Computed values

monoclinic ScK2HCl6 (C2/m); r2SCAN+rVV10; average Bader charge of K 0.88 e; average Bader charge of Sc 2.00 e; average Bader charge of H 0.41 e; average Bader charge of Cl -0.70 e
Ca4CuAuN2 (Amm2); r²SCAN; R at λ = 450 nm 45 %; R at λ = 550 nm 40 %; R at λ = 633 nm 46 %; R at λ = 650 nm 47 %